At the PBEsol level, CrNi3 (space group Pmmn) shows a density of 9.063 g/cm³, a mean distance to the nearest neighbour of 2.421 Å, a lattice constant a of 4.030 Å, a lattice constant b of 4.843 Å, a lattice constant c of 4.282 Å and a mean distance from the Ni site to its 12 nearest neighbours of 2.455 Å.

According to r²SCAN, tetragonal Al2CuAg2 (space group I4mm) has a density of 7.207 g/cm³, a mean distance to the nearest neighbour of 2.602 Å, a lattice constant a of 3.289 Å, a lattice constant c of 14.19 Å and a mean distance from the Al site to its first shell of neighbours of 2.814 Å.

At the r²SCAN level, hexagonal Al2Ti6P (space group P-62m) shows a density of 4.237 g/cm³, a mean distance to the nearest neighbour of 2.613 Å, a lattice constant a of 7.133 Å, a lattice constant c of 3.310 Å and a mean distance from the Al site to its 9 nearest neighbours of 2.738 Å.

According to r²SCAN, orthorhombic GaKOTe (space group Pmm2) has a density of 4.078 g/cm³, a mean distance to the nearest neighbour of 2.321 Å, a lattice constant a of 3.215 Å, a lattice constant b of 4.959 Å, a lattice constant c of 6.447 Å and a mean distance from the Te site to its 2 nearest neighbours of 2.749 Å.

At the r²SCAN level, Ir4BSi (space group C2/m) shows a density of 16.31 g/cm³, a mean distance to the nearest neighbour of 2.115 Å, a lattice constant a of 5.561 Å, a lattice constant b of 5.730 Å, a lattice constant c of 5.313 Å and a β of the conventional cell of 103.7 °.

According to r²SCAN, orthorhombic NiFe3 (space group Cmmm) has a density of 8.199 g/cm³, a mean distance to the nearest neighbour of 2.436 Å, a lattice constant a of 2.982 Å, a lattice constant b of 3.928 Å, a lattice constant c of 7.823 Å and a shortest distance from Ni to another atom of 2.427 Å.

At the r²SCAN level, tetragonal LaY4Sb5 (space group I4/m) shows a density of 5.903 g/cm³, a mean distance to the nearest neighbour of 3.106 Å, a lattice constant a of 9.931 Å, a lattice constant c of 6.294 Å and a mean distance from the La site to its 6 nearest neighbours of 3.190 Å.

At the PBEsol level, CuCoCl3I (space group P1) shows a density of 3.642 g/cm³, a mean distance to the nearest neighbour of 2.243 Å, a lattice constant a of 5.579 Å, a lattice constant b of 5.795 Å, a lattice constant c of 6.244 Å and a mean distance from the Co site to its 3 nearest neighbours of 2.181 Å.

According to r²SCAN, orthorhombic Cd5Mg5SrBa (space group Pmmm) has a density of 4.752 g/cm³, a mean distance to the nearest neighbour of 3.068 Å, a lattice constant a of 4.848 Å, a lattice constant b of 6.181 Å, a lattice constant c of 10.60 Å and a mean distance from the Cd site to its first shell of neighbours of 3.017 Å.

According to HSE06, AlGaS2Te (space group P43) has a density of 3.690 g/cm³, a mean distance to the nearest neighbour of 2.341 Å, a lattice constant a of 7.124 Å and a lattice constant c of 10.23 Å.

At the PBEsol level, tetragonal AuNi2Ta2 (space group P4/mbm) shows a density of 15.50 g/cm³, a mean distance to the nearest neighbour of 2.495 Å, a lattice constant a of 6.719 Å, a lattice constant c of 3.210 Å and a mean distance from the Ta site to its 6 nearest neighbours of 2.554 Å.

As measured, CdCu2SiS4 (orthorhombic, Pmn21) has a density of 4.27 g/cm³ (X-ray density). At the r²SCAN level, tetragonal CdCu2SiS4 (space group I-42m) shows a density of 4.304 g/cm³, a mean distance to the nearest neighbour of 2.235 Å, a lattice constant a of 5.460 Å, a lattice constant c of 10.25 Å and a mean distance from the Cd site to its 4 nearest neighbours of 2.549 Å.